Simulation summary

HSE06 on r2SCAN geometries gives an O atom (bonded to 1 In and 2 Ga; 3.70 Å from the defect) at an O vacancy (charge 0; the missing O was bonded to 3 In and 1 Ga; nearest metals In at 1.7 Å, Ga at 1.8 Å, In at 2.2 Å, In at 2.6 Å and Ga at 3.0 Å) in a-InGaO (In:Ga = 1:1) (remark: such values missed their lab check; a learned potential made the glass) a ¹⁷O quadrupole coupling C_Q (eQV_zz/h) of 3.85 MHz.
HSE06 on r2SCAN geometries gives an O atom (bonded to 1 In, 1 Ga and 2 Zn at 1.93 to 2.22 Å) in amorphous oxide with a metal composition of In:Ga:Zn = 1:3:2 (defect-free, melt-quenched sample 6) (remark: such values missed their lab check; a learned potential made the glass) a ¹⁷O quadrupole coupling C_Q (eQV_zz/h) of -2.90 MHz.
r2SCAN gives an O atom (bonded to 1 In, 1 Ga and 1 Zn; 3.03 Å from the defect) at an O vacancy holding one H (charge +1; as H on metal; the missing O was bonded to 2 In and 2 Zn; nearest metals Zn at 2.0 Å, In at 2.1 Å, In at 2.1 Å, Ga at 3.7 Å and Ga at 3.7 Å) in amorphous oxide with a metal composition of In:Ga:Zn = 5:1:6 (remark: such values missed their lab check; a learned potential made the glass; includes a lasting rearrangement of the glass) a ¹⁷O quadrupole coupling C_Q (eQV_zz/h) of 3.40 MHz and an asymmetry parameter of the nuclear quadrupole interaction of 0.68.
HSE06 on r2SCAN geometries gives an O atom (bonded to 4 In at 2.09 to 2.28 Å) in amorphous oxide with a metal composition of In:Ga:Zn = 3:1:1 (defect-free, melt-quenched sample 5) (remark: such values missed their lab check; a learned potential made the glass) a ¹⁷O quadrupole coupling C_Q (eQV_zz/h) of -1.40 MHz.
r2SCAN predicts that an O atom (bonded to 2 Ga and 2 Zn; 2.44 Å from the defect) at an O vacancy holding two H (charge 0; as two H on metals; the missing O was bonded to 3 Ga; nearest metals Ga at 1.8 Å, Ga at 2.1 Å, Ga at 2.2 Å, Ga at 3.1 Å and Zn at 3.4 Å) in amorphous Ga-Zn oxide (Ga:Zn = 5:1) (remark: such values missed their lab check; a learned potential made the glass) has a ¹⁷O quadrupole coupling C_Q (eQV_zz/h) of 4.20 MHz and an asymmetry parameter of the nuclear quadrupole interaction of 0.29.
r2SCAN predicts that an O atom (bonded to 1 In and 2 Ga; 2.46 Å from the defect) at an O vacancy with one H 4.2 Å away (charge -1; as H on metal; the missing O was bonded to 2 In and 2 Ga; the metals nearest to the vacant site are In at 1.6 Å, Zn at 1.8 Å, Ga at 1.9 Å, Ga at 3.1 Å and Ga at 3.6 Å) in amorphous oxide with a metal composition of In:Ga:Zn = 2:3:1 (remark: such values missed their lab check; a learned potential made the glass; it may ionize in a larger cell; metals trap two of the electrons, and in HSE06 such forms are almost never as stable as charge +1) has a ¹⁷O quadrupole coupling C_Q (eQV_zz/h) of 5.48 MHz and an asymmetry parameter of the nuclear quadrupole interaction of 0.20.
r2SCAN predicts that an O atom (bonded to 1 Ga and 3 Zn at 1.90 to 2.03 Å) in a-GaZnO (Ga:Zn = 1:1) (defect-free, melt-quenched sample 3) (remark: such values missed their lab check; a learned potential made the glass) has a ¹⁷O quadrupole coupling C_Q (eQV_zz/h) of 2.98 MHz and an asymmetry parameter of the nuclear quadrupole interaction of 0.32.
r2SCAN gives an O atom (bonded to 2 In and 1 Ga at 1.85 to 2.19 Å) in amorphous In-Ga-Zn oxide (In:Ga:Zn = 4:1:1) (defect-free, quenched sample 6) (remark: such values missed their lab check; a learned potential made the glass) a ¹⁷O quadrupole coupling C_Q (eQV_zz/h) of 3.77 MHz and an asymmetry parameter of the nuclear quadrupole interaction of 0.30.
LAK on r2SCAN geometries gives an O atom (bonded to 3 In; to 4 In without the defect; 2.03 Å from the defect) at an O vacancy holding two H (charge 0; as two H on metals; the missing O was bonded to 3 In; nearest metals In at 1.9 Å, In at 2.3 Å, In at 2.4 Å, Zn at 3.2 Å and Zn at 3.3 Å) in a-InZnO (In:Zn = 1:1) (remark: such values missed their lab check; a learned potential made the glass; includes a lasting rearrangement of the glass) a ¹⁷O quadrupole coupling C_Q (eQV_zz/h) of 5.67 MHz.
LAK on r2SCAN geometries gives an O atom (bonded to 2 In, 1 Ga and 1 Zn; 2.79 Å from the defect) at interstitial H (charge -1; as H on metal; nearest metals Ga at 1.6 Å, In at 2.6 Å, Ga at 2.7 Å, Zn at 2.7 Å and Ga at 2.8 Å) in amorphous oxide with a metal composition of In:Ga:Zn = 2:1:1 (remark: such values missed their lab check; a learned potential made the glass; usually not the lowest form at this charge) a ¹⁷O quadrupole coupling C_Q (eQV_zz/h) of -1.98 MHz.
LAK on r2SCAN geometries gives an O atom (bonded to 4 In and 1 Zn; 3.39 Å from the defect) at interstitial H (charge -1; as a hydroxyl; nearest metals Zn at 2.3 Å, Zn at 2.4 Å, In at 2.5 Å, Zn at 2.7 Å and Ga at 2.8 Å) in amorphous oxide with a metal composition of In:Ga:Zn = 5:1:3 (remark: such values missed their lab check; a learned potential made the glass; the structure isn't a minimum in HSE06; it may ionize in a larger cell; metals trap two of the electrons, and in HSE06 such forms are almost never as stable as charge +1; includes a lasting rearrangement of the glass) a ¹⁷O quadrupole coupling C_Q (eQV_zz/h) of -1.28 MHz.
LAK on r2SCAN geometries predicts that an O atom (bonded to 3 In and 1 Zn; 3.11 Å from the defect) at an O vacancy holding one H (charge -1; as H on metal; the missing O was bonded to 1 In and 2 Ga; nearest metals Ga at 1.7 Å, Ga at 1.8 Å, In at 2.4 Å, Zn at 2.8 Å and Zn at 3.2 Å) in amorphous form of InGaZnO4 (remark: such values missed their lab check; a learned potential made the glass; metals trap two of the electrons, and in HSE06 such forms are almost never as stable as charge +1) has a ¹⁷O quadrupole coupling C_Q (eQV_zz/h) of -2.42 MHz.